Calculated properties

compound, system, functional, remark, harmonic wavenumber [cm-1]
α-cristobalite SiO2(101) surface with 4.9 single silanol groups per nm², "band of the bend of OH bonded to B and Hf (mixed with the bend of OH bonded to Hf and Si; the lower in wavenumber of 2 such; one mode per cell) at the reacting site after the step B-O-H* + HfCl4 → B-O-HfCl3* + HCl (earlier: BCl3 binds at O-H and loses Cl as HCl, then H2O replaces the grafted group's Cl with OH, releasing HCl (twice)), in-plane cell area of 1.6 nm²", GGA-PBEsol, such values missed their lab check in r2SCAN+rVV10; the product may have lower forms, 520